Simulation summary

Compound & Space group & Case & Method & Remark & Result \\
\hline
two-atom system of uncharged Al and Hg in free space & - & lowest electronic state found, head-on collision, by centre-of-mass energy & scalar-relativistic PBE0 & not checked against measurements & closest-approach distance at 1000 eV 0.571 Å; closest-approach distance at 3000 eV 0.3975 Å \\
aqueous reaction C2H10O3Si3 (SMILES C[Si]1(C)O[SiH2]O[SiH2]O1) + H2O → Si(OH)(CH3)2(OSiH2OSiH2OH) & - & undissociated molecules at 1 mol/L in pure water, no explicit solvent & ωB97M-V/SMD//B3LYP-D4 & checked against only a few measurements & ΔG_rxn at 25 °C 13.0 kJ/mol; reaction energy (electronic, no ZPE or thermal corrections) -16.3 kJ/mol \\
C_i at the asymmetric 70° GB (10 -6 -4 1)/(8 -6 -2 -9), hcp Ru & - & site ranked 69 of 94 from the most stable by a learned potential, 0.99 solute atoms per nm² & r2SCAN & not checked against measurements & segregation energy relative to the most stable bulk Ru site (negative = bound) -0.12 eV \\
gas-phase dissociative electron attachment e⁻ + Pd(allyl)H → PdH + allyl⁻ & - & - & B2GP-PLYP-D3(BJ)//ωB97X-D3(BJ) & not checked against measurements & 0 K thermochemical limit for the reaction 1.90 eV \\
amorphous SiO2 with 4.1 OH per nm² & - & bis(ethylcyclopentadienyl)ruthenium adsorbed on a full inhibitor layer of butyl(dimethylamino)dimethylsilane (bound by SiMe2(nBu)(NMe2) + H* → SiC6H15* + C2H7N; 2.1 per nm²), less one molecule per cell,, 1.45 nm² cell & transition-state theory on HSE06-D3(BJ)//r2SCAN+rVV10 & not checked against measurements; one patch of a glass that a learned potential made; the slab has a lower form; with estimated vibrations & Arrhenius E_des for intact molecular desorption at 250 °C 1.05 eV; log10 of the rate constant for non-dissociative desorption in s⁻¹ at 150 °C 5.7; log10 of the rate constant for non-dissociative desorption in s⁻¹ at 250 °C 8.1; log10 of the rate constant for non-dissociative desorption in s⁻¹ at 350 °C 9.7 \\
O-terminated TiN(111) (1 ML of O on the sites of the next N layer, with H on one third of the O atoms) & - & Ga atom (bonded to 3 C, and to O of the surface) of intact adsorbed GaMe3, coverage 1.08 per nm² & r2SCAN ΔSCF on r2SCAN+rVV10 geometries & its lab check passed, but had no case like this; an idealized termination; its calibration, in a metal, may not carry over; the hole is probably overscreened in this small cell & gallium 2p3/2 electron binding energy below the Fermi level after calibration against a single experimental peak 1116.80 eV \\
CH2NH* → CH2N* + H* on Al/Ni-terminated NiAl(110) & - & - & optB88-vdW//rev-vdW-DF2 & not checked against measurements & energy of reaction with all species adsorbed separately -0.26 eV \\
a free-standing (111) film of 5 cation layers cut from polar orthorhombic (Pca21) Hf0.5Zr0.5O2 & - & polar axis c, Hf and Zr in alternate planes, with 1 × (Cl⁻ added on the positive face and H⁺ added on the negative face) per 45 Å² cell & r2SCAN+rVV10 & not checked against measurements & average M–O_2c bond length on the negative polar face 2.00 Å; mean atoms-in-molecules (AIM) charge per O atom bonded to 2 cations at the negative (P−) polar face -1.27 e; average M–O_3c bond length on the negative polar face 2.15 Å; mean atoms-in-molecules (AIM) charge per O atom bonded to 3 cations at the negative (P−) polar face -1.34 e; average M–O_4c bond length on the negative polar face 2.18 Å; mean atoms-in-molecules (AIM) charge per O atom bonded to 4 cations at the negative (P−) polar face -1.33 e \\
Ir3Ta & Pm-3m & 1/2[1-10](111) slip, between atomic planes 2.25 Å apart & RPBE on r2SCAN geometries & not checked against measurements & unstable stacking fault energy γ_usf with relaxation only normal to the slip plane 1654 mJ/m²; GSFE at full slip (normal relaxation only) 800 mJ/m² \\
monoclinic (P21/c) ZrO2 with C on 3.12% of the cation sites & - & stress-free, one quasi-random Zr31CO64 cell & r2SCAN+rVV10 & not checked against measurements & energy relative to the polar o-phase (Pca2_1) -35.7 meV per formula unit \\
TiSi2(010) surface & Fddd & C54 structure, axes b < a < c, 16.7 Å slab, relaxed in the 1×1 cell, cut between atomic planes 1.20 Å apart, with Ti and Si outermost on both sides, for the Ti atom 1.16 Å below the outermost atom & r2SCAN & - & atomic displacement along the outward surface normal from the bulk-truncated position -0.01 Å; lateral atomic relaxation from the bulk-truncated position 0.00 Å; q_Bader 1.21 e; shortest Ti-Si interatomic distance 2.548 Å \\
(0001) surface of β-Si3N4 with 6.0 OH and 6.0 NH groups per square nanometre & - & inhibitor layer of bis(dimethylamino)dimethylsilane (bound by SiMe2(NMe2)2 + H* → SiC4H12N* + C2H7N), 1.50 nm² cell, 0.7 molecules per nm² & r2SCAN+rVV10 & the slab has a lower form & van der Waals surface coverage 0.29; diameter of the largest pinhole in the layer 7.3 Å; average adsorbate height above the surface (to the top atom of each molecule) 3.6 Å \\